Mn2SrAsP (space group #107), T/K = 300
functional: DFT-r2SCAN
v_median of heat carriers along the axis of smallest κ: 1.9 km s⁻¹
median heat-carrier lifetime in the least thermally conductive direction: 10 ps